Simulation summary

At the r2SCAN meta-GGA level, Te substituting for S in Ag2HgSiSSe3 in Cm (1 in 4) shows a substitution energy of 0.77 eV. At the r2SCAN meta-GGA level, the point defect Sb_Mg (site 1 of 2) in rhombohedral Mg2WMoO6 in R3, No. 146 (1-in-8 replacement) shows a substitution energy of 6.27 eV. At the r2SCAN meta-GGA level, the point defect S_Se in hexagonal Hf4SnC2Se in P-6m2, No. 187 (1-in-4 replacement) shows a substitution energy of -0.72 eV. According to r2SCAN meta-GGA, Ge substituting for In in In2SnO5 in Cmcm (1 in 8) has a substitution energy of 1.55 eV. At the DFT (PBEsol) level, Ir substituting for Pd in kotulskite (PdTe) in P63/mmc (1 in 16) shows a substitution energy of 0.84 eV. According to SG4, the point defect C_P (site 3 of 4) in trigonal Ga2AlP2As in P3m1, No. 156 (1-in-12 replacement) (remark: doubtful) has a substitution energy of 2.79 eV. At the MS1 level, Ta substituting for Hf in Hf2Zr3Sb3 in P63/mcm (1 in 8) (remark: doubtful: it includes the strain energy of another functional's geometry) shows a substitution energy of 0.85 eV. At the DFT (PBEsol) level, Hg substituting for Ga in Ti3Ga2O in P4132 (1 in 8) shows a substitution energy of 0.99 eV. According to r2SCAN meta-GGA, the point defect W_Ti in monoclinic ordered Zr0.5Ti0.5Se2 in P2/m, No. 10 (1-in-4 replacement) (remark: doubtful: it includes the strain energy of another functional's geometry) has a substitution energy of 3.54 eV. At the OFR2 level, P substituting for Te (site 2 of 2) in Ag2Ga2SeTe3 in C2 (1 in 12) (remark: doubtful: it includes the strain energy of another functional's geometry) shows a substitution energy of 0.85 eV. At the HSE06 hybrid DFT level, S substituting for Te (3-fold site) in BaScAuTe3 in Cmcm (1 in 18) shows a substitution energy of -0.42 eV. At the BEEF-vdW level, the point defect P_Te (site 2 of 3) in monoclinic ordered HfS0.5Te1.5 in Pm, No. 6 (1-in-12 replacement) shows a substitution energy of 0.68 eV. At the SevenNet-l3i5 (machine-learned potential) level, Cd substituting for Li in Li2LaAlO4 in I-42m (1 in 8) shows a substitution energy of 4.08 eV. According to HSE06 hybrid DFT, the point defect Sb_Ca in monoclinic K2CaHfSe4 in P2/m, No. 10 (1-in-4 replacement) (remark: doubtful: it includes the strain energy of another functional's geometry) has a substitution energy of 4.66 eV. At the MACE-MPA-0+D3(BJ) (machine-learned potential) level, the point defect Lu_Ti in 1T-titanium disulphide (1-in-9 replacement) shows a substitution energy of -0.47 eV. According to DFT (PBEsol), the point defect Te_S in trigonal Zr2S in P-3m1, No. 164 (1-in-9 replacement) has a substitution energy of 3.31 eV. According to r²SCAN+rVV10, the point defect Ru_Rh in rhombohedral Sr3InRhO6 in R-3c, No. 167 (1-in-4 replacement) (remark: doubtful: the cell isn't fully relaxed) has a substitution energy of 0.56 eV. According to r²SCAN+SOC, Zn substituting for Pt in SrPtGa3 in I4mm (1 in 5) (remark: doubtful: it includes the strain energy of another functional's geometry) has a substitution energy of 1.42 eV. According to HSE06 hybrid DFT, the point defect Cu_Ni in cubic MoPtNi4 in F-43m, No. 216 (1-in-16 replacement) has a substitution energy of 0.03 eV. According to r2SCAN meta-GGA, the point defect Ga_Al in Heusler NbCo2Al in Fm-3m, No. 225 (1-in-8 replacement) has a substitution energy of 0.45 eV. According to DFT (PBEsol), Ca substituting for La in La2ZrO5 in Cmcm (1 in 8) has a substitution energy of 3.46 eV. At the HSE06 hybrid DFT level, the point defect Si_Ge in hexagonal Zr3CuAl3Ge2 in P-62m, No. 189 (1-in-6 replacement) shows a substitution energy of -0.14 eV. According to r2SCAN meta-GGA, the point defect Y_Ba (14-fold site) in hexagonal Ba5Ga5Sn in P-6m2, No. 187 (1-in-15 replacement) has a substitution energy of 0.31 eV. At the DFT (PBEsol) level, the point defect P_Te in triclinic Sn3AsTe2 in P-1, No. 2 (1-in-12 replacement) shows a substitution energy of 0.73 eV. At the MACE-MPA-0 (machine-learned potential) level, the point defect Zr_Ga in B2 CoGa in Pm-3m, No. 221 (1-in-16 replacement) shows a substitution energy of -0.11 eV. At the r2SCAN meta-GGA level, Sc substituting for Hf (3-fold site) in Hf5Co2Sb in Fmmm (1 in 20) shows a substitution energy of -0.15 eV. At the DFT-LDA level, the point defect Ge_Al (site 2 of 4) in trigonal In3GaAl4P8 in P3m1, No. 156 (1-in-12 replacement) (remark: doubtful: it includes the strain energy of another functional's geometry) shows a substitution energy of 1.71 eV. At the r²SCAN+D3(BJ) level, a vanadium substitutional on Sn in monoclinic Sn2GeS2Se4 in C2/m, No. 12 (1-in-6 replacement) shows a substitution energy of -0.55 eV. At the SevenNet-0 (machine-learned potential) level, the point defect Cu_Zn (site 2 of 3) in orthorhombic Ba2Zn4In3Sn in C222, No. 21 (1-in-12 replacement) shows a substitution energy of 0.35 eV. At the DFT (PBEsol) level, Pb substituting for Tl (site 1 of 2) in ScTl2SbTe4 in P2/m (1 in 8) shows a substitution energy of 0.47 eV. At the r²SCAN+D3(BJ)-ATM level, the point defect As_O (2-fold site) in trigonal Rb3NaW2O8 in P-3m1, No. 164 (1-in-16 replacement) (remark: doubtful: it includes the strain energy of another functional's geometry) shows a substitution energy of 5.55 eV. According to DFT (PBEsol), the point defect As_Sb in tetragonal LaSn2Sb in P4/mmm, No. 123 (1-in-8 replacement) has a substitution energy of 0.00 eV.